First-principles data

With r²SCAN+rVV10, we obtain for a substrate-free ZrO2 film with a thickness of 8 cation layers, cut parallel to the (011) plane of the polar Pca21 crystal (polar axis c, with 5 H2O taken up on each face per 38 Å² cell) (remark: not checked against measurements; the bare film is only metastable; some molecules are loosely bound and turn easily; sensitive to the arrangement of H) an IP − IP_bare (each from the bulk valence band edge and averaged over both faces) of 0.08 eV.
With one-shot HSE06 on r²SCAN+rVV10 orbitals and geometries, we obtain for a substrate-free Hf0.5Zr0.5O2 film with a thickness of 8 cation layers, cut parallel to the (101) plane of the polar Pca21 crystal (polar axis c, Hf and Zr in alternate planes, with 1 HCl taken up on each face per 37 Å² cell) (remark: not checked against measurements; the bare film is only metastable; it may have no barrier to the lower form; sensitive to the arrangement of H; only metastable) an IP − IP_bare (each from the bulk valence band edge and averaged over both faces) of 1.43 eV.